r2SCAN+rVV10 run on OH-covered am-InGaZnO4 in a rearranged geometry, with 6.9 × 10¹⁴ OH/cm² replaced by F, removal of one surface atom as GaF3(g), surface area of 1.16 nm² per cell (remark: not checked against measurements; an upper bound; one patch of a glass that a learned potential made) finished: removal energy (at the easiest site found, with any ligands taken from the surface) = 6.18 eV
rev-vdW-DF2 run on MoO(NH)*-to-Mo(OH)N* conversion on Mo/N-terminated beta-Mo2N(001) (remark: this method puts whole depositions too far uphill) finished: reaction energy (each species adsorbed separately) = 0.81 eV
r²SCAN run on non-crystalline In–Ga–Zn oxide with [In]:[Ga]:[Zn] = 1:3:2, O atom (bonded to 2 Ga and 2 Zn; 2.48 Å from the defect) (the higher in coupling of 2 such) at an O vacancy holding two H (charge 0; as two H on metals; the missing O was bonded to 1 Ga and 3 Zn; nearest metals Ga at 1.8 Å, Zn at 2.0 Å, Zn at 2.2 Å, Zn at 2.2 Å and Ga at 3.0 Å) (remark: such values missed their lab check; a learned potential made the glass; the sign means little, as η is near 1) finished: quadrupole coupling C_Q of ¹⁷O = 2.84 MHz, field-gradient asymmetry η = 0.97
PBEsol + Landauer transport run on the a fault with a vector of about [0 -0.5 0.33], which began as the Mo-rich antiphase boundary on (0 0 1) with displacement vector 1/3[0 0 1] in C11b MoSi2 (remark: the same calculation in r2SCAN missed its lab check on pure metals' clean boundaries; it slid to another displacement vector as it relaxed; sensitive to the cell, as the crystal has few channels) finished: specific resistance = 18.5 fΩ m², mean electron reflection probability = 72.0 %, Landauer conductance per area = 0.03897 ×10¹⁵ S/m²